Formula & Space group & System & Theory & Remark & Calculated E$_g$ [eV] & lab value \\
\hline
SrTi$_3$O$_7$ & P2$_1$/m & +2% strain applied along the [100] axis & evGW0@r2SCAN & - & 4.86 & - \\
Pt$_2$Ni$_3$Pb$_4$ & P3m1 & (0001)-plane biaxial strain: -2.25% & HSE06 & - & 0.00 & - \\
CO2 & Cmce & at 0.5 GPa & PBE0 & - & 9.27 & - \\
2H-tin(IV) sulfide & - & - & HSE06 & - & 2.31 & band gap 2.2 eV (n-type) \\
Pt5Ni & Cmmm & - & r2SCAN & - & 0.00 & - \\
ordered GeS$_{0.2}$Te$_{0.8}$ & Imm2 & - & B3LYP & - & 1.02 & - \\
VTaSiC$_3$ & P3m1 & - & HSE12s & - & 0.00 & - \\
BaCdO2 & P4/mmm & - & HISS & doubtful & 0.98 & - \\